Computed values

Within B2GP-PLYP-D3(BJ)//ωB97X-D3(BJ), cleavage of the CHCC–CH bond in gas-phase C4H2 (parent molecule: butadiyne) (remark: not checked against measurements) is found to have a bond dissociation energy D_0 of 8.89 eV.

An O atom (of a hydroxyl; neighbours Zn at 1.92 Å (which has 4 O), Zn at 2.01 Å (4 O), In at 2.45 Å (6 O); H at 0.988 Å; 0.99 Å from the defect) at interstitial H (charge +1; as a hydroxyl; nearest metals Zn at 2.3 Å, Zn at 2.5 Å, Ga at 2.5 Å, In at 2.9 Å and Ga at 3.0 Å) in In-Ga-Zn oxide (amorphous, 1:1:2 metal atomic ratio) was studied in HSE06 on r²SCAN geometries (remark: such values missed their lab check; a learned potential made the glass), where its NQCC C_Q for ¹⁷O equals -4.65 MHz and its asymmetry ηQ of the quadrupole coupling tensor equals 0.60.

the aqueous reaction H2O + H8Si4 (SMILES [SiH2]1[SiH2][SiH2][SiH2]1) → SiH2(OH)(SiH2SiH2SiH3) (1 molar in pure water, molecules treated as undissociated, explicit solvent omitted) was studied in ωB97M-V/SMD//B3LYP-D4 (remark: checked against only a few measurements), where its free-energy change ΔG from reactants to products at 25 °C equals -95.0 kJ/mol and its ΔE_elec of reaction equals -118.6 kJ/mol.

Within r²SCAN on r²SCAN+rVV10 geometries, the reaction P=O + NH3 → P(NH2)-OH of one molecule with one P=O bond in glassy phosphosilicate network of composition Si32P4O74 with 0.125 P atoms per Si (one typical 1.46 Å bond, attacked P center with r_P–O = 1.46/1.55/1.57/1.57 Å, O of P=O coordinated by 1 P) (remark: barely checked against measurements; the glass is a bond-switching model; probably about 0.2 eV too low, to judge by coupled cluster on molecules) is found to have an energy of the transition state with respect to the separated reactants (free molecule and glass) of 1.69 eV.

Within PBEsol, Ag at the Cu(111)/Ta2N(0001) coincidence interface (trigonal Ta2N, Ta-terminated) (one impurity atom per 0.72 nm², near-coincidence match of 13:9 surface cells, in-plane rotation 13.9°, misfit accommodated by straining Ta2N -1.2% and -1.2%) (remark: not checked against measurements; an idealized interface, with no sites tried inside the Ta2N) is found to have an energy change on moving the solute from a substitutional site in bulk Cu to the most stable segregation site of -0.16 eV.

the gas-phase reaction MgCl(NMe2) → MgCl + NMe2 was studied in a collision-limit estimate on CCSD(T)//PBE0-D3(BJ) (remark: not checked against measurements), where its log10 k∞ (s⁻¹), upper bound, 200 °C equals -13.0, its log10 k∞ (s⁻¹), upper bound, 300 °C equals -7.5 and its log10 k∞ (s⁻¹), upper bound, 400 °C equals -3.7.

Within transition-state theory on HSE06-D3(BJ)//r²SCAN+rVV10, the reaction O-H* + Ru(EtCp)(NC4H4) → O-Ru(NC4H4)* + EtCpH (Ru(EtCp)(NC4H4) = (ethylcyclopentadienyl)(pyrrolyl)ruthenium) on amorphous MoO3, OH coverage 4.1 nm⁻² (native MoOx model) (A = 1.46 nm², P = 10 Pa) (remark: r2SCAN+rVV10 missed its lab check on sticking probabilities; one patch of a glass that a learned potential made; with estimated vibrations) is found to have a log10 of the net rate per site in s⁻¹ at 150 °C, ignoring competing reactions of -10.4, a log10 of the net rate per site in s⁻¹ at 250 °C, ignoring competing reactions of -7.3, a log10 of the net rate per site in s⁻¹ at 350 °C, ignoring competing reactions of -5.7 and a log10 of the net rate per site in s⁻¹ at 450 °C, ignoring competing reactions of -4.6.

Within r²SCAN+rVV10//rev-vdW-DF2, adsorbed Br atom on Si-terminated t-MoSi2(112) (remark: the same calculation in rev-vdW-DF2 missed its lab check) is found to have a ΔE_ads (negative for stable adsorption) of -3.37 eV and an E_f (vs. HBr(g), H2(g)) of -1.68 eV.

Within HSE06 ΔSCF on r²SCAN+rVV10 geometries, a surface Si atom (bonded to 4 N; 1.6 Å below the surface's top heavy atom; one of 9 alike) of β-Si3N4(0001) with 6.0 Si-H and 6.0 NH per nm² (remark: its lab check passed, but had no case like this) is found to have a Si 2p3/2 CEBE (vs. vacuum, calibrated to one measured line) of 105.73 eV.

the aqueous Si-Si bond oxidation reaction SiH2(SiH3)-SiH3 + H2SO5 (cluster model of silicon) (1 mol dm⁻³ preassociated etchant, 3 further water molecules treated explicitly, oxidation in one elementary step) was studied in PBE0-D3(BJ)/SMD//B3LYP-D4 (remark: this method missed its lab check; the change with temperature is unreliable), where its log10(k_Eyring/s⁻¹) per bond at 80 °C with 1 mol/L pre-associated etchant equals -5.2 and its log10(k_Eyring/s⁻¹) per bond at 130 °C with 1 mol/L pre-associated etchant equals -4.0.

Within r²SCAN+rVV10, scandium- and antimony-doped TiO2 anatase (2 Sc and 2 Sb in place of titanium in 8 formula units) (most stable configuration found, fully relaxed cell, P2221 symmetry, ideal anatase axes with a ≤ b) (remark: this method missed its lab check) is found to have a wavenumber of the soft transverse optical phonon polarised along a of 292 cm-1, a polar soft-mode frequency ωSM along b of 292 cm-1, an ω_soft (E ∥ c) of 194 cm-1, a soft-mode fraction of the ionic dielectric tensor component ε_ion,aa of 0.21, a fraction of the b-axis ionic permittivity due to the soft mode of 0.21 and a relative contribution of the soft mode to the lattice dielectric constant along c of 0.10.

Interstitial Ag in CoSi2 [Fm-3m] was studied in PBEsol on r²SCAN geometries (remark: not checked against measurements; it pushes an atom of Co off its site), where its dissolution energy of Ag, referenced to bulk Ag equals 2.07 eV.

Within r2SCAN, an O atom (bonded to 2 Ga and 1 Zn; 2.74 Å from the defect) at an O vacancy holding two H (charge +2; as one H on metal and a hydroxyl; the missing O was bonded to 2 Ga and 2 Zn; nearest metals Ga at 1.8 Å, Zn at 2.6 Å, Zn at 2.9 Å, Ga at 3.0 Å and Zn at 3.1 Å) in amorphous oxide of Ga and Zn in the atomic ratio 1:1 (remark: such values missed their lab check; a learned potential made the glass) is found to have a NQCC C_Q for ¹⁷O of 5.83 MHz and an asymmetry ηQ of the quadrupole coupling tensor of 0.35.

the gas-phase dissociative electron attachment e⁻ + ZrCp(NH2)2 → ZrCp(NH2)⁻ + NH2 was studied in PBE0-D3(BJ)//ωB97X-D3(BJ) (remark: not checked against measurements; a ground state's spin is unsure), where its thermochemical threshold at 0 K equals 3.92 eV.

Within r²SCAN+rVV10//rev-vdW-DF2, Al(CH3)(ads) → Al(ads) + CH3(ads) on Co(0001) (remark: this method puts whole depositions too far uphill) is found to have a reaction energy with each species adsorbed separately of 0.73 eV.

the reaction Al(CH3)3Cl* + Rh(PF3)2* → Rh(CH3)(PF3)2* + Al(CH3)2Cl* on Rh(211) was studied in RPBE//rev-vdW-DF2 (remark: this method puts whole depositions too far uphill; a pose with a barely broken bond is lower), where its reaction energy with each species adsorbed separately equals -0.62 eV.

The band of the Hf-Cl stretch of Cl bonded to Hf (one mode per cell) at the reacting site after the step HfCl4 → HfCl3* + Cl* on bare monoclinic HfO2(-111) (1.3 nm² cell) was studied in PBEsol (remark: such values missed their lab check in r2SCAN+rVV10; the product may have lower forms), where its harmonic vibrational frequency equals 394 cm-1.

interstitial hydrogen in amorphous Ga2O3 (mean of the values at the individual sites) was studied in HSE06 (remark: a learned potential made the glass; not checked against measurements; in r2SCAN it would probably ionise first at some sites), where its lowest barrier for a single H hop between metal atoms, charge state -1 equals 0.89 eV.

electron-impact production of Br⁺ from gaseous NiBr with neutral Ni and 2 free electrons in the final state was studied in PBE0-D3(BJ)//ωB97X-D3(BJ) (remark: not checked against measurements; includes a large, rough spin-orbit shift), where its thermochemical threshold at 0 K equals 15.06 eV.

the aqueous cleavage of the Si-N bond of SiH(NH2)2-NHSiH3 (a cluster model of hydrogen-rich nitride or polysilazane) by H3PO4 (3 further explicit waters, etchant at 1 mol/L, associative path) was studied in LC-ωPBE-D3(BJ)/SMD//B3LYP-D4 (remark: this method missed its lab check), where its Gibbs energy ΔG at 25 °C of the third intermediate (an adduct) referenced to infinitely separated reactants equals -52.8 kJ/mol, its ΔG(INT4) vs. separated reactants (adduct, 25 °C) equals -90.6 kJ/mol, its Gibbs energy at 25 °C of the fifth transition state, in which the silicon–nitrogen bond breaks, measured from the separate reactants equals -67.0 kJ/mol and its ΔG of the product complex vs. separated reactants (25 °C) equals -102.5 kJ/mol.

Within a mean-field microkinetic model on optB88-vdW//rev-vdW-DF2 (worse than guessing on published processes), Ru deposition on an Ru(0001) substrate by thermal ALD with sequential exposures to RuCl4 and then SiH4 (doses: 10 Pa for 2 s then 100 Pa for 10 s, with 5 s purges) (remark: this model missed its lab check; some by-products' volatility is assumed; unlimited, CVD-like growth from an endless supply of gas) is found to have a net Ru growth per cycle at 400 °C of 32 atoms/nm².

a free-standing α-Al2O3(01-12) slab (corundum, R-3c) with 8 cation layers (indexing cell 4.8 Å × 4.8 Å × 13.0 Å, NH3 uptake of 1 per 24 Å² per side) was studied in r²SCAN on r²SCAN+rVV10 geometries (remark: not checked against measurements), where its surface energy γ (mean of both faces, relative to the crystal and free NH3 at 0 K) equals 0.99 J m-2, its excess energy over the bulk corundum-type α phase (space group R-3c) and isolated NH3 at 0 K equals 187.6 meV per cation and its energy of adsorption on the initially bare film, per NH3 (negative when energetically favoured) equals -1.463 eV.

the aqueous cleavage of the Si-N bond of Si(OSiH3)2(NH2)-NHSiH3 (a cluster model of silicon oxynitride) by OH⁻ (3 further explicit waters, etchant at 1 mol/L, associative path) was studied in ωB97M-V/C-PCM//B3LYP-D4 (remark: this method missed its lab check; probably overstates the barrier, as another protonated group would leave first; ωB97M-V's Si-N barriers are far below those from measured etch rates), where its ΔG‡ at 25 °C (maximum rise in G from the reactants or any prior on- or off-path minimum) equals 47.6 kJ/mol and its log10 of the per-bond transition state theory rate in s⁻¹ at 25 °C in 1 M etchant equals 4.5.

trivalent Si center back-bonded to two N atoms and one O atom near the Si(001)/Si4O5N2 interface (4.1 Å into the amorphous Si4O5N2 from interface 1, total charge 0, reaction: Si-H → bare Si + H on a nearby anion) was studied in r²SCAN + harmonic transition-state theory (remark: one path at one site in one model; an end point may not be fully relaxed; more than one step, with one saddle converged; only H's modes are counted; no tunnelling; not checked against measurements), where its H/D KIE for the reverse step at 125 °C equals 3.8 and its H/D KIE for the reverse step at 400 °C equals 2.4.